When P2 Zr1 (space group Pnma) (DFT-r2SCAN optimised structure, b_0 < a_0 < c_0) is calculated with r²SCAN + Boltzmann transport with a constant mean free path (remark: not checked against measurements), the transverse ordinary magnetoresistance Δρ/ρ_0 (three-axis mean, B × mean free path = 100 T·nm) is 2.5 %, the transverse ordinary magnetoresistance Δρ/ρ_0 (three-axis mean, B × mean free path = 1000 T·nm) is 86 %, the orbital Δρ_∥/ρ_0 averaged over three axes at Bℓ = 100 T·nm is 0.85 % and the orbital Δρ_∥/ρ_0 averaged over three axes at Bℓ = 1000 T·nm is 21 %.

When Ca1 Cd1 Pb1 (space group P-62m) (r²SCAN geometry) is calculated with HSE06 + Boltzmann transport with a constant mean free path (remark: not checked against measurements), the transverse ordinary magnetoresistance Δρ/ρ_0 (three-axis mean, B × mean free path = 100 T·nm) is 2.2 %, the transverse ordinary magnetoresistance Δρ/ρ_0 (three-axis mean, B × mean free path = 1000 T·nm) is 94 %, the orbital Δρ_∥/ρ_0 averaged over three axes at Bℓ = 100 T·nm is 0.68 % and the orbital Δρ_∥/ρ_0 averaged over three axes at Bℓ = 1000 T·nm is 14 %.

We ran LAK + Boltzmann transport with a constant mean free path on 6R-CaGe2 (space group R-3m) (r2SCAN structure) (remark: not checked against measurements) and found that its transverse ordinary magnetoresistance Δρ/ρ_0 (three-axis mean, B × mean free path = 100 T·nm) is 2.8 %, its transverse ordinary magnetoresistance Δρ/ρ_0 (three-axis mean, B × mean free path = 1000 T·nm) is 120 %, its orbital Δρ_∥/ρ_0 averaged over three axes at Bℓ = 100 T·nm is 0.82 % and its orbital Δρ_∥/ρ_0 averaged over three axes at Bℓ = 1000 T·nm is 18 %.

We ran r²SCAN + Boltzmann transport with a constant mean free path on Ir2 La1 (space group Fd-3m) (r²SCAN geometry) (remark: not checked against measurements) and found that its transverse ordinary magnetoresistance Δρ/ρ_0 (three-axis mean, B × mean free path = 100 T·nm) is 2.8 %, its transverse ordinary magnetoresistance Δρ/ρ_0 (three-axis mean, B × mean free path = 1000 T·nm) is 59 %, its orbital Δρ_∥/ρ_0 averaged over three axes at Bℓ = 100 T·nm is 0.78 % and its orbital Δρ_∥/ρ_0 averaged over three axes at Bℓ = 1000 T·nm is 10 %.

We ran r²SCAN + Boltzmann transport with a constant mean free path on TaTe4 (space group P4/mcc) (r2SCAN structure) (remark: not checked against measurements; without dispersion, so weakly bound layers or chains may lie too far apart) and found that its transverse ordinary magnetoresistance Δρ/ρ_0 (three-axis mean, B × mean free path = 100 T·nm) is 1.4 %, its transverse ordinary magnetoresistance Δρ/ρ_0 (three-axis mean, B × mean free path = 1000 T·nm) is 36 %, its orbital Δρ_∥/ρ_0 averaged over three axes at Bℓ = 100 T·nm is 0.76 % and its orbital Δρ_∥/ρ_0 averaged over three axes at Bℓ = 1000 T·nm is 19 %.

When β1-Ni3Si (r²SCAN geometry) is calculated with LAK + Boltzmann transport with a constant mean free path (remark: not checked against measurements), the transverse ordinary magnetoresistance Δρ/ρ_0 (three-axis mean, B × mean free path = 100 T·nm) is 0.62 %, the transverse ordinary magnetoresistance Δρ/ρ_0 (three-axis mean, B × mean free path = 1000 T·nm) is 29 %, the orbital Δρ_∥/ρ_0 averaged over three axes at Bℓ = 100 T·nm is 0.075 % and the orbital Δρ_∥/ρ_0 averaged over three axes at Bℓ = 1000 T·nm is 1.5 %.

When Ni1 P2 W1 (space group P63/mmc) (r²SCAN geometry) is calculated with LAK + Boltzmann transport with a constant mean free path (remark: not checked against measurements), the transverse ordinary magnetoresistance Δρ/ρ_0 (three-axis mean, B × mean free path = 100 T·nm) is 1.3 %, the transverse ordinary magnetoresistance Δρ/ρ_0 (three-axis mean, B × mean free path = 1000 T·nm) is 65 %, the orbital Δρ_∥/ρ_0 averaged over three axes at Bℓ = 100 T·nm is 0.63 % and the orbital Δρ_∥/ρ_0 averaged over three axes at Bℓ = 1000 T·nm is 15 %.

When Al4 Ba3 Pt4 (space group Cmcm) (DFT-r2SCAN optimised structure, b_0 < a_0 < c_0) is calculated with r²SCAN + SOC + Boltzmann transport with a constant mean free path (remark: not checked against measurements), the transverse ordinary magnetoresistance Δρ/ρ_0 (three-axis mean, B × mean free path = 100 T·nm) is 3.5 %, the transverse ordinary magnetoresistance Δρ/ρ_0 (three-axis mean, B × mean free path = 1000 T·nm) is 65 %, the orbital Δρ_∥/ρ_0 averaged over three axes at Bℓ = 100 T·nm is 1.3 % and the orbital Δρ_∥/ρ_0 averaged over three axes at Bℓ = 1000 T·nm is 19 %.

We ran r²SCAN + SOC + Boltzmann transport with a constant mean free path on SrNi2P2 (space group I4/mmm) (r2SCAN structure) (remark: not checked against measurements) and found that its transverse ordinary magnetoresistance Δρ/ρ_0 (three-axis mean, B × mean free path = 100 T·nm) is 0.92 %, its transverse ordinary magnetoresistance Δρ/ρ_0 (three-axis mean, B × mean free path = 1000 T·nm) is 34 %, its orbital Δρ_∥/ρ_0 averaged over three axes at Bℓ = 100 T·nm is 0.18 % and its orbital Δρ_∥/ρ_0 averaged over three axes at Bℓ = 1000 T·nm is 7.4 %.

We ran r²SCAN + Boltzmann transport with a constant mean free path on La3 Pd4 (space group R-3) (r²SCAN geometry) (remark: not checked against measurements) and found that its transverse ordinary magnetoresistance Δρ/ρ_0 (three-axis mean, B × mean free path = 100 T·nm) is 3.7 %, its transverse ordinary magnetoresistance Δρ/ρ_0 (three-axis mean, B × mean free path = 1000 T·nm) is 96 %, its orbital Δρ_∥/ρ_0 averaged over three axes at Bℓ = 100 T·nm is 2.0 % and its orbital Δρ_∥/ρ_0 averaged over three axes at Bℓ = 1000 T·nm is 39 %.

When As1 Pd2 (space group Cmc21) (relaxed using the r2SCAN functional, a the shortest axis and b the longest) is calculated with LAK + Boltzmann transport with a constant mean free path (remark: not checked against measurements), the transverse ordinary magnetoresistance Δρ/ρ_0 (three-axis mean, B × mean free path = 100 T·nm) is 2.4 %, the transverse ordinary magnetoresistance Δρ/ρ_0 (three-axis mean, B × mean free path = 1000 T·nm) is 80 %, the orbital Δρ_∥/ρ_0 averaged over three axes at Bℓ = 100 T·nm is 1.1 % and the orbital Δρ_∥/ρ_0 averaged over three axes at Bℓ = 1000 T·nm is 22 %.

We ran HSE06 + Boltzmann transport with a constant mean free path on Au2 Sc1 (space group I4/mmm) (r²SCAN geometry) (remark: not checked against measurements) and found that its transverse ordinary magnetoresistance Δρ/ρ_0 (three-axis mean, B × mean free path = 100 T·nm) is 0.45 %, its transverse ordinary magnetoresistance Δρ/ρ_0 (three-axis mean, B × mean free path = 1000 T·nm) is 18 %, its orbital Δρ_∥/ρ_0 averaged over three axes at Bℓ = 100 T·nm is 0.25 % and its orbital Δρ_∥/ρ_0 averaged over three axes at Bℓ = 1000 T·nm is 9.5 %.

We ran r²SCAN + Boltzmann transport with a constant mean free path on Au1 Ga1 Zr1 (space group P-6m2) (r²SCAN geometry) (remark: not checked against measurements) and found that its transverse ordinary magnetoresistance Δρ/ρ_0 (three-axis mean, B × mean free path = 100 T·nm) is 0.80 %, its transverse ordinary magnetoresistance Δρ/ρ_0 (three-axis mean, B × mean free path = 1000 T·nm) is 42 %, its orbital Δρ_∥/ρ_0 averaged over three axes at Bℓ = 100 T·nm is 0.31 % and its orbital Δρ_∥/ρ_0 averaged over three axes at Bℓ = 1000 T·nm is 12 %.

We ran LAK + Boltzmann transport with a constant mean free path on AlB2-type BaGa2 (space group P6/mmm) (r2SCAN structure) (remark: not checked against measurements) and found that its transverse ordinary magnetoresistance Δρ/ρ_0 (three-axis mean, B × mean free path = 100 T·nm) is 1.1 %, its transverse ordinary magnetoresistance Δρ/ρ_0 (three-axis mean, B × mean free path = 1000 T·nm) is 28 %, its orbital Δρ_∥/ρ_0 averaged over three axes at Bℓ = 100 T·nm is 0.27 % and its orbital Δρ_∥/ρ_0 averaged over three axes at Bℓ = 1000 T·nm is 9.6 %.

We ran r²SCAN + SOC + Boltzmann transport with a constant mean free path on C11b TaNi2 (r²SCAN geometry) (remark: not checked against measurements; the lattice has imaginary phonons at 295 K in one or more functionals) and found that its transverse ordinary magnetoresistance Δρ/ρ_0 (three-axis mean, B × mean free path = 100 T·nm) is 0.27 %, its transverse ordinary magnetoresistance Δρ/ρ_0 (three-axis mean, B × mean free path = 1000 T·nm) is 17 %, its orbital Δρ_∥/ρ_0 averaged over three axes at Bℓ = 100 T·nm is 0.14 % and its orbital Δρ_∥/ρ_0 averaged over three axes at Bℓ = 1000 T·nm is 8.3 %.

When Lu2Zn17 (space group R-3m) (r2SCAN structure) is calculated with HSE06 + Boltzmann transport with a constant mean free path (remark: not checked against measurements), the transverse ordinary magnetoresistance Δρ/ρ_0 (three-axis mean, B × mean free path = 100 T·nm) is 4.5 %, the transverse ordinary magnetoresistance Δρ/ρ_0 (three-axis mean, B × mean free path = 1000 T·nm) is 94 %, the orbital Δρ_∥/ρ_0 averaged over three axes at Bℓ = 100 T·nm is 2.4 % and the orbital Δρ_∥/ρ_0 averaged over three axes at Bℓ = 1000 T·nm is 33 %.

When B1 Rh6 Ti2 (space group Fm-3m) (r²SCAN geometry) is calculated with LAK + Boltzmann transport with a constant mean free path (remark: not checked against measurements), the transverse ordinary magnetoresistance Δρ/ρ_0 (three-axis mean, B × mean free path = 100 T·nm) is 0.85 %, the transverse ordinary magnetoresistance Δρ/ρ_0 (three-axis mean, B × mean free path = 1000 T·nm) is 35 %, the orbital Δρ_∥/ρ_0 averaged over three axes at Bℓ = 100 T·nm is 0.22 % and the orbital Δρ_∥/ρ_0 averaged over three axes at Bℓ = 1000 T·nm is 5.2 %.

We ran LAK + Boltzmann transport with a constant mean free path on BiRe2O6 (space group C2/c) (r2SCAN structure, axes b < c < a) (remark: not checked against measurements) and found that its transverse ordinary magnetoresistance Δρ/ρ_0 (three-axis mean, B × mean free path = 100 T·nm) is 1.5 %, its transverse ordinary magnetoresistance Δρ/ρ_0 (three-axis mean, B × mean free path = 1000 T·nm) is 47 %, its orbital Δρ_∥/ρ_0 averaged over three axes at Bℓ = 100 T·nm is 0.68 % and its orbital Δρ_∥/ρ_0 averaged over three axes at Bℓ = 1000 T·nm is 16 %.

We ran r²SCAN + SOC + Boltzmann transport with a constant mean free path on Ca1 Hg1 Sn1 (space group P63mc) (r²SCAN geometry) (remark: not checked against measurements) and found that its transverse ordinary magnetoresistance Δρ/ρ_0 (three-axis mean, B × mean free path = 100 T·nm) is 6.2 %, its transverse ordinary magnetoresistance Δρ/ρ_0 (three-axis mean, B × mean free path = 1000 T·nm) is 180 %, its orbital Δρ_∥/ρ_0 averaged over three axes at Bℓ = 100 T·nm is 1.9 % and its orbital Δρ_∥/ρ_0 averaged over three axes at Bℓ = 1000 T·nm is 20 %.

When C2 Re1 Y2 (space group Pnma) (DFT-r2SCAN optimised structure, b_0 < a_0 < c_0) is calculated with r²SCAN + SOC + Boltzmann transport with a constant mean free path (remark: not checked against measurements), the transverse ordinary magnetoresistance Δρ/ρ_0 (three-axis mean, B × mean free path = 100 T·nm) is 2.2 %, the transverse ordinary magnetoresistance Δρ/ρ_0 (three-axis mean, B × mean free path = 1000 T·nm) is 47 %, the orbital Δρ_∥/ρ_0 averaged over three axes at Bℓ = 100 T·nm is 0.60 % and the orbital Δρ_∥/ρ_0 averaged over three axes at Bℓ = 1000 T·nm is 13 %.

We ran r²SCAN + SOC + Boltzmann transport with a constant mean free path on OsO2 (space group P42/mnm) (r2SCAN structure) (remark: not checked against measurements) and found that its transverse ordinary magnetoresistance Δρ/ρ_0 (three-axis mean, B × mean free path = 100 T·nm) is 0.66 %, its transverse ordinary magnetoresistance Δρ/ρ_0 (three-axis mean, B × mean free path = 1000 T·nm) is 25 %, its orbital Δρ_∥/ρ_0 averaged over three axes at Bℓ = 100 T·nm is 0.33 % and its orbital Δρ_∥/ρ_0 averaged over three axes at Bℓ = 1000 T·nm is 8.5 %.

We ran LAK + Boltzmann transport with a constant mean free path on As1 Ba1 Cu1 (space group P63/mmc) (r²SCAN geometry) (remark: not checked against measurements; without dispersion, so weakly bound layers or chains may lie too far apart; its Fermi surface is small, so slight doping could change this greatly; it has a gap, or nearly one, in some functional, so may be no metal) and found that its transverse ordinary magnetoresistance Δρ/ρ_0 (three-axis mean, B × mean free path = 100 T·nm) is 4.0 %, its transverse ordinary magnetoresistance Δρ/ρ_0 (three-axis mean, B × mean free path = 1000 T·nm) is 260 %, its orbital Δρ_∥/ρ_0 averaged over three axes at Bℓ = 100 T·nm is 0.11 % and its orbital Δρ_∥/ρ_0 averaged over three axes at Bℓ = 1000 T·nm is 1.5 %.

When Al3 Ca1 Pd2 (space group P6/mmm) (r²SCAN geometry) is calculated with HSE06 + Boltzmann transport with a constant mean free path (remark: not checked against measurements), the transverse ordinary magnetoresistance Δρ/ρ_0 (three-axis mean, B × mean free path = 100 T·nm) is 8.3 %, the transverse ordinary magnetoresistance Δρ/ρ_0 (three-axis mean, B × mean free path = 1000 T·nm) is 130 %, the orbital Δρ_∥/ρ_0 averaged over three axes at Bℓ = 100 T·nm is 3.4 % and the orbital Δρ_∥/ρ_0 averaged over three axes at Bℓ = 1000 T·nm is 37 %.

We ran PBEsol + Boltzmann transport with a constant mean free path on Nb5B6 (space group Cmmm) (r2SCAN structure, axes a < c < b) (remark: not checked against measurements) and found that its transverse ordinary magnetoresistance Δρ/ρ_0 (three-axis mean, B × mean free path = 100 T·nm) is 2.2 %, its transverse ordinary magnetoresistance Δρ/ρ_0 (three-axis mean, B × mean free path = 1000 T·nm) is 53 %, its orbital Δρ_∥/ρ_0 averaged over three axes at Bℓ = 100 T·nm is 0.96 % and its orbital Δρ_∥/ρ_0 averaged over three axes at Bℓ = 1000 T·nm is 16 %.